## Al₂TeS₂ [I4₁md], negative charge carriers (e⁻)
r2SCAN with spin–orbit coupling results
thermoelectric power (TEP) at 300 K with doping of 1e+18 per cubic centimetre: -445 uV/K
thermoelectric power (TEP) at 300 K with doping of 1e+19 per cubic centimetre: -263 uV/K
thermoelectric power (TEP) at 300 K with doping of 1e+20 per cubic centimetre: -159 uV/K
thermoelectric power (TEP) at 300 K with doping of 1e+21 per cubic centimetre: -67 uV/K

## Mg₂HgCdS₄ [I-42m], holes
r2SCAN with spin–orbit coupling results
thermoelectric power (TEP) at 300 K with doping of 1e+18 per cubic centimetre: 592 uV/K
thermoelectric power (TEP) at 300 K with doping of 1e+19 per cubic centimetre: 396 uV/K
thermoelectric power (TEP) at 300 K with doping of 1e+20 per cubic centimetre: 210 uV/K
thermoelectric power (TEP) at 300 K with doping of 1e+21 per cubic centimetre: 86 uV/K

## pyrochlore Lu₂Ti₂O₇, holes
HSE06 with spin–orbit coupling results
thermoelectric power (TEP) at 300 K with doping of 1e+18 per cubic centimetre: 692 uV/K
thermoelectric power (TEP) at 300 K with doping of 1e+19 per cubic centimetre: 494 uV/K
thermoelectric power (TEP) at 300 K with doping of 1e+20 per cubic centimetre: 298 uV/K
thermoelectric power (TEP) at 300 K with doping of 1e+21 per cubic centimetre: 127 uV/K

## Ni₃InN [Pm-3m], holes
HSE06 with spin–orbit coupling results
thermoelectric power (TEP) at 300 K with doping of 1e+18 per cubic centimetre: 8 uV/K
thermoelectric power (TEP) at 300 K with doping of 1e+19 per cubic centimetre: 8 uV/K
thermoelectric power (TEP) at 300 K with doping of 1e+20 per cubic centimetre: 8 uV/K
thermoelectric power (TEP) at 300 K with doping of 1e+21 per cubic centimetre: 9 uV/K

## Cd₄Te₃Se [R3m], holes
r2SCAN with spin–orbit coupling results
remark: The undoped crystal's own electrons and holes change the coefficient by 10 μV/K or more up to 10¹⁹ per cm³ at 900 K, and the second set's often at heavier doping and lower temperature too. Those values hang on the gap, and on giving electrons and holes the same relaxation time. r2SCAN usually makes a gap too narrow. HSE06 gives these bands a gap of 0.91 eV
thermoelectric power (TEP) at 300 K with doping of 1e+18 per cubic centimetre: 385 uV/K
thermoelectric power (TEP) at 300 K with doping of 1e+19 per cubic centimetre: 198 uV/K
thermoelectric power (TEP) at 300 K with doping of 1e+20 per cubic centimetre: 66 uV/K
thermoelectric power (TEP) at 300 K with doping of 1e+21 per cubic centimetre: 33 uV/K

## MgSe [R3m], holes
r2SCAN with spin–orbit coupling results
thermoelectric power (TEP) at 300 K with doping of 1e+18 per cubic centimetre: 588 uV/K
thermoelectric power (TEP) at 300 K with doping of 1e+19 per cubic centimetre: 391 uV/K
thermoelectric power (TEP) at 300 K with doping of 1e+20 per cubic centimetre: 208 uV/K
thermoelectric power (TEP) at 300 K with doping of 1e+21 per cubic centimetre: 63 uV/K

## ScAlWO₆ [P-31c], holes
HSE06 with spin–orbit coupling results
thermoelectric power (TEP) at 300 K with doping of 1e+18 per cubic centimetre: 726 uV/K
thermoelectric power (TEP) at 300 K with doping of 1e+19 per cubic centimetre: 528 uV/K
thermoelectric power (TEP) at 300 K with doping of 1e+20 per cubic centimetre: 330 uV/K
thermoelectric power (TEP) at 300 K with doping of 1e+21 per cubic centimetre: 145 uV/K

## Sr₃Ga₂P₄ [C2/c], holes
r2SCAN with spin–orbit coupling results
thermoelectric power (TEP) at 300 K with doping of 1e+18 per cubic centimetre: 403 uV/K
thermoelectric power (TEP) at 300 K with doping of 1e+19 per cubic centimetre: 214 uV/K
thermoelectric power (TEP) at 300 K with doping of 1e+20 per cubic centimetre: 75 uV/K
thermoelectric power (TEP) at 300 K with doping of 1e+21 per cubic centimetre: 28 uV/K

## PrNbO4 [C2/c], electrons
HSE06 results
thermoelectric power (TEP) at 300 K with doping of 1e+18 per cubic centimetre: -547 uV/K
thermoelectric power (TEP) at 300 K with doping of 1e+19 per cubic centimetre: -352 uV/K
thermoelectric power (TEP) at 300 K with doping of 1e+20 per cubic centimetre: -185 uV/K
thermoelectric power (TEP) at 300 K with doping of 1e+21 per cubic centimetre: -92 uV/K

## sulvanite (Cu₃VS₄), negative charge carriers (e⁻)
r2SCAN with spin–orbit coupling results
remark: The undoped crystal's own electrons and holes change the coefficient by 10 μV/K or more up to 10¹⁹ per cm³ at 900 K, and the second set's often at heavier doping and lower temperature too. Those values hang on the gap, and on giving electrons and holes the same relaxation time. r2SCAN usually makes a gap too narrow. HSE06 gives these bands a gap of 2.01 eV
thermoelectric power (TEP) at 300 K with doping of 1e+18 per cubic centimetre: -679 uV/K
thermoelectric power (TEP) at 300 K with doping of 1e+19 per cubic centimetre: -481 uV/K
thermoelectric power (TEP) at 300 K with doping of 1e+20 per cubic centimetre: -286 uV/K
thermoelectric power (TEP) at 300 K with doping of 1e+21 per cubic centimetre: -117 uV/K

## CaIrIn4 [Pmma], electrons
HSE06 with spin–orbit coupling results
thermoelectric power (TEP) at 300 K with doping of 1e+18 per cubic centimetre: 1 uV/K
thermoelectric power (TEP) at 300 K with doping of 1e+19 per cubic centimetre: 1 uV/K
thermoelectric power (TEP) at 300 K with doping of 1e+20 per cubic centimetre: 1 uV/K
thermoelectric power (TEP) at 300 K with doping of 1e+21 per cubic centimetre: 3 uV/K

## HfZr₃O₈ [I-42m], holes
HSE06 with spin–orbit coupling results
thermoelectric power (TEP) at 300 K with doping of 1e+18 per cubic centimetre: 767 uV/K
thermoelectric power (TEP) at 300 K with doping of 1e+19 per cubic centimetre: 569 uV/K
thermoelectric power (TEP) at 300 K with doping of 1e+20 per cubic centimetre: 372 uV/K
thermoelectric power (TEP) at 300 K with doping of 1e+21 per cubic centimetre: 188 uV/K

## CdBe₄Te₅ [I-4m2], holes
HSE06 with spin–orbit coupling results
thermoelectric power (TEP) at 300 K with doping of 1e+18 per cubic centimetre: 386 uV/K
thermoelectric power (TEP) at 300 K with doping of 1e+19 per cubic centimetre: 212 uV/K
thermoelectric power (TEP) at 300 K with doping of 1e+20 per cubic centimetre: 108 uV/K
thermoelectric power (TEP) at 300 K with doping of 1e+21 per cubic centimetre: 31 uV/K

## Ba₂Cu₂O₃ [C2/m], holes
HSE06 with spin–orbit coupling results
thermoelectric power (TEP) at 300 K with doping of 1e+18 per cubic centimetre: 777 uV/K
thermoelectric power (TEP) at 300 K with doping of 1e+19 per cubic centimetre: 579 uV/K
thermoelectric power (TEP) at 300 K with doping of 1e+20 per cubic centimetre: 382 uV/K
thermoelectric power (TEP) at 300 K with doping of 1e+21 per cubic centimetre: 193 uV/K

## Sc₄C₃ [I-43d], holes
r2SCAN with spin–orbit coupling results
remark: The undoped crystal's own electrons and holes change the coefficient by 10 μV/K or more up to 10¹⁸ per cm³ at 600 K and up to 10¹⁹ at 900 K, and the second set's often at heavier doping and lower temperature too. Those values hang on the gap, and on giving electrons and holes the same relaxation time. r2SCAN usually makes a gap too narrow. HSE06 gives these bands a gap of 1.01 eV
thermoelectric power (TEP) at 300 K with doping of 1e+18 per cubic centimetre: 403 uV/K
thermoelectric power (TEP) at 300 K with doping of 1e+19 per cubic centimetre: 213 uV/K
thermoelectric power (TEP) at 300 K with doping of 1e+20 per cubic centimetre: 71 uV/K

## C20H26O16Zn2 [P-1], holes
HSE06 with spin–orbit coupling results
remark: The holes are so heavy that they may hop rather than move in bands, which the calculation assumes
thermoelectric power (TEP) at 300 K with doping of 1e+18 per cubic centimetre: 690 uV/K
thermoelectric power (TEP) at 300 K with doping of 1e+19 per cubic centimetre: 491 uV/K
thermoelectric power (TEP) at 300 K with doping of 1e+20 per cubic centimetre: 293 uV/K
thermoelectric power (TEP) at 300 K with doping of 1e+21 per cubic centimetre: 88 uV/K

## BaAs₂P [C2/m], negative charge carriers (e⁻)
r2SCAN with spin–orbit coupling results
remark: The undoped crystal's own electrons and holes change the coefficient by 10 μV/K or more up to 10¹⁸ per cm³ at 600 K and up to 10¹⁹ at 900 K, and the second set's often at heavier doping and lower temperature too. Those values hang on the gap, and on giving electrons and holes the same relaxation time. r2SCAN usually makes a gap too narrow. HSE06 gives these bands a gap of 0.91 eV
thermoelectric power (TEP) at 300 K with doping of 1e+18 per cubic centimetre: -443 uV/K
thermoelectric power (TEP) at 300 K with doping of 1e+19 per cubic centimetre: -248 uV/K
thermoelectric power (TEP) at 300 K with doping of 1e+20 per cubic centimetre: -80 uV/K
thermoelectric power (TEP) at 300 K with doping of 1e+21 per cubic centimetre: -37 uV/K

## L12 HoAl₃, holes
r2SCAN with spin–orbit coupling results
remark: The undoped crystal's own electrons and holes change the coefficient by 10 μV/K or more up to 10²¹ per cm³ at 300 K, up to 10²¹ at 600 K and up to 10²¹ at 900 K, and the second set's often at heavier doping and lower temperature too. Those values, of which some even have their sign reversed, hang on the overlap, and on giving electrons and holes the same relaxation time. r2SCAN can close a real gap. In the DFT code and without spin-orbit coupling, HSE06 gives these bands no gap
thermoelectric power (TEP) at 300 K with doping of 1e+18 per cubic centimetre: 0 uV/K
thermoelectric power (TEP) at 300 K with doping of 1e+19 per cubic centimetre: 0 uV/K
thermoelectric power (TEP) at 300 K with doping of 1e+20 per cubic centimetre: 0 uV/K
thermoelectric power (TEP) at 300 K with doping of 1e+21 per cubic centimetre: 0 uV/K

## YSe₂ [P2₁/c], holes
HSE06 with spin–orbit coupling results
thermoelectric power (TEP) at 300 K with doping of 1e+18 per cubic centimetre: 544 uV/K
thermoelectric power (TEP) at 300 K with doping of 1e+19 per cubic centimetre: 346 uV/K
thermoelectric power (TEP) at 300 K with doping of 1e+20 per cubic centimetre: 152 uV/K
thermoelectric power (TEP) at 300 K with doping of 1e+21 per cubic centimetre: 20 uV/K

## Pb₃Ti₂O₇ [I4/mmm], holes
HSE06 with spin–orbit coupling results
thermoelectric power (TEP) at 300 K with doping of 1e+18 per cubic centimetre: 536 uV/K
thermoelectric power (TEP) at 300 K with doping of 1e+19 per cubic centimetre: 338 uV/K
thermoelectric power (TEP) at 300 K with doping of 1e+20 per cubic centimetre: 149 uV/K
thermoelectric power (TEP) at 300 K with doping of 1e+21 per cubic centimetre: 27 uV/K

## anti-Ruddlesden-Popper Sr₄Sb₂O [I4/mmm], negative charge carriers (e⁻)
HSE06 with spin–orbit coupling results
thermoelectric power (TEP) at 300 K with doping of 1e+18 per cubic centimetre: -336 uV/K
thermoelectric power (TEP) at 300 K with doping of 1e+19 per cubic centimetre: -154 uV/K
thermoelectric power (TEP) at 300 K with doping of 1e+20 per cubic centimetre: -45 uV/K

## Mg3PtO2(BO3)2 [C2/m], electrons
r2SCAN with spin–orbit coupling results
remark: The electrons are so heavy that they may hop rather than move in bands, which the calculation assumes
thermoelectric power (TEP) at 300 K with doping of 1e+18 per cubic centimetre: -809 uV/K
thermoelectric power (TEP) at 300 K with doping of 1e+19 per cubic centimetre: -611 uV/K
thermoelectric power (TEP) at 300 K with doping of 1e+20 per cubic centimetre: -412 uV/K
thermoelectric power (TEP) at 300 K with doping of 1e+21 per cubic centimetre: -214 uV/K

## LuAlO3 [I4/mcm], electrons
r2SCAN with spin–orbit coupling results
thermoelectric power (TEP) at 300 K with doping of 1e+18 per cubic centimetre: -452 uV/K
thermoelectric power (TEP) at 300 K with doping of 1e+19 per cubic centimetre: -258 uV/K
thermoelectric power (TEP) at 300 K with doping of 1e+20 per cubic centimetre: -94 uV/K
thermoelectric power (TEP) at 300 K with doping of 1e+21 per cubic centimetre: -22 uV/K

## orthorhombic Sb₂Se₃ [Pnma], holes
HSE06 with spin–orbit coupling results
thermoelectric power (TEP) at 300 K with doping of 1e+18 per cubic centimetre: 588 uV/K
thermoelectric power (TEP) at 300 K with doping of 1e+19 per cubic centimetre: 390 uV/K
thermoelectric power (TEP) at 300 K with doping of 1e+20 per cubic centimetre: 194 uV/K
thermoelectric power (TEP) at 300 K with doping of 1e+21 per cubic centimetre: 39 uV/K

## BaY₂ZnO₅ [Pnma], holes
HSE06 with spin–orbit coupling results
thermoelectric power (TEP) at 300 K with doping of 1e+18 per cubic centimetre: 578 uV/K
thermoelectric power (TEP) at 300 K with doping of 1e+19 per cubic centimetre: 382 uV/K
thermoelectric power (TEP) at 300 K with doping of 1e+20 per cubic centimetre: 198 uV/K
thermoelectric power (TEP) at 300 K with doping of 1e+21 per cubic centimetre: 57 uV/K

## W₃MoTe₂Se₆ [P-6m2], negative charge carriers (e⁻)
HSE06 with spin–orbit coupling results
thermoelectric power (TEP) at 300 K with doping of 1e+18 per cubic centimetre: -596 uV/K
thermoelectric power (TEP) at 300 K with doping of 1e+19 per cubic centimetre: -399 uV/K
thermoelectric power (TEP) at 300 K with doping of 1e+20 per cubic centimetre: -209 uV/K
thermoelectric power (TEP) at 300 K with doping of 1e+21 per cubic centimetre: -51 uV/K

## Mg₃Hf₂TiN₆ [C2/m], holes
HSE06 with spin–orbit coupling results
thermoelectric power (TEP) at 300 K with doping of 1e+18 per cubic centimetre: 463 uV/K
thermoelectric power (TEP) at 300 K with doping of 1e+19 per cubic centimetre: 275 uV/K
thermoelectric power (TEP) at 300 K with doping of 1e+20 per cubic centimetre: 141 uV/K
thermoelectric power (TEP) at 300 K with doping of 1e+21 per cubic centimetre: 73 uV/K

## Ba₂LaSbO₆ [R-3], negative charge carriers (e⁻)
r2SCAN with spin–orbit coupling results
thermoelectric power (TEP) at 300 K with doping of 1e+18 per cubic centimetre: -553 uV/K
thermoelectric power (TEP) at 300 K with doping of 1e+19 per cubic centimetre: -357 uV/K
thermoelectric power (TEP) at 300 K with doping of 1e+20 per cubic centimetre: -174 uV/K
thermoelectric power (TEP) at 300 K with doping of 1e+21 per cubic centimetre: -53 uV/K

## RbGeCl₃ [P2₁/m], negative charge carriers (e⁻)
HSE06 with spin–orbit coupling results
thermoelectric power (TEP) at 300 K with doping of 1e+18 per cubic centimetre: -605 uV/K
thermoelectric power (TEP) at 300 K with doping of 1e+19 per cubic centimetre: -408 uV/K
thermoelectric power (TEP) at 300 K with doping of 1e+20 per cubic centimetre: -220 uV/K
thermoelectric power (TEP) at 300 K with doping of 1e+21 per cubic centimetre: -99 uV/K

## Zn₂P₂Se₆ [R-3], holes
HSE06 with spin–orbit coupling results
thermoelectric power (TEP) at 300 K with doping of 1e+18 per cubic centimetre: 596 uV/K
thermoelectric power (TEP) at 300 K with doping of 1e+19 per cubic centimetre: 398 uV/K
thermoelectric power (TEP) at 300 K with doping of 1e+20 per cubic centimetre: 200 uV/K
thermoelectric power (TEP) at 300 K with doping of 1e+21 per cubic centimetre: 45 uV/K

## BaBiO2Cl [Cmcm], electrons
HSE06 with spin–orbit coupling results
thermoelectric power (TEP) at 300 K with doping of 1e+18 per cubic centimetre: -591 uV/K
thermoelectric power (TEP) at 300 K with doping of 1e+19 per cubic centimetre: -394 uV/K
thermoelectric power (TEP) at 300 K with doping of 1e+20 per cubic centimetre: -203 uV/K
thermoelectric power (TEP) at 300 K with doping of 1e+21 per cubic centimetre: -57 uV/K

## PbSe₂ [Pa-3], negative charge carriers (e⁻)
HSE06 with spin–orbit coupling results
thermoelectric power (TEP) at 300 K with doping of 1e+18 per cubic centimetre: -205 uV/K
thermoelectric power (TEP) at 300 K with doping of 1e+19 per cubic centimetre: -81 uV/K
thermoelectric power (TEP) at 300 K with doping of 1e+20 per cubic centimetre: -99 uV/K
thermoelectric power (TEP) at 300 K with doping of 1e+21 per cubic centimetre: -81 uV/K